DFT results

r2SCAN predicts that MnFeSi2 in P21 has a compression modulus of 201 GPa.

r2SCAN gives SrNi3Sb3 in Pm-3, #200 a formation energy of -0.29 eV per atom.

r2SCAN predicts that CaScB3O7 in P21, #4 has a compression modulus of 207 GPa.

r2SCAN gives Na2TlW2Mo2O12 in P-4m2, #115 a polarization contrast in reflectance at 555 nm of 4 points.